DFT results

Q: What does optB88-vdW//r2SCAN+rVV10 give for Hf(NO3)4 adsorbed on a full inhibitor layer of bis(dimethylamino)dimethylsilane (bound by SiMe2(NMe2)2 + H* → SiC4H12N* + C2H7N; 1.7 per nm²) on a-HfO2 slab with 6.7 surface OH per nm² (1.19 nm² periodic slab model) (remark: not checked against measurements; one patch of a glass that a learned potential made)?
A: The adsorption energy of the intact molecule, negative when bound is -0.80 eV.

Task: estimate the rev-vdW-DF2//r2SCAN+rVV10 result for tricarbonyl(trimethylenemethane)ruthenium adsorbed on a full inhibitor layer of 1,2-ethanedithiol (bound by ethanedithiol → C2H5S2* + ½ H2; 3.4 per nm²), less one molecule per cell, on TiN (100), bare (1.78 nm² periodic slab model) (remark: not checked against measurements; the reference layer relaxed to a lower form).
Answer: adsorption energy of the intact molecule, negative when bound -0.72 eV

Task: estimate the optB88-vdW//r2SCAN+rVV10 result for (cyclopentadienyl)tris(dimethylamido)zirconium adsorbed on a full inhibitor layer of butanethiol (bound by BuSH → C4H9S* + ½ H2; 6.1 per nm²) on clean W(110) (1.48 nm² periodic slab model) (remark: not checked against measurements).
Answer: adsorption energy of the intact molecule, negative when bound -0.69 eV

Q: What does rev-vdW-DF2//r2SCAN+rVV10 give for tetrakis(dimethylamido)hafnium adsorbed on a full inhibitor layer of 1-hexene (bound by BuCHCH2 → C6H11* + ½ H2; 4.4 per nm²), less one molecule per cell, on clean Ru(0001) (1.57 nm² periodic slab model) (remark: not checked against measurements)?
A: The adsorption energy of the intact molecule, negative when bound is -0.86 eV.

Task: estimate the r2SCAN+rVV10 result for H2 adsorbed on a full inhibitor layer of dichlorodimethylsilane (bound by SiMe2Cl2 + H* → SiC2H6Cl* + HCl; 2.8 per nm²) on amorphous SiO2 with 4.1 OH per nm² (1.45 nm² cell) (remark: this method missed its lab check on layers' densities and losses; one patch of a glass that a learned potential made; the slab has a lower form).
Answer: adsorption energy of the intact molecule, negative when bound -0.06 eV

Q: What does r2SCAN+rVV10 give for triisobutylaluminium adsorbed on a full inhibitor layer of aniline (bound by aniline → C6H6N* + ½ H2; 5.4 per nm²) on bare Cu(111) (1.48 nm² cell) (remark: not checked against measurements)?
A: The adsorption energy of the intact molecule, negative when bound is -0.67 eV.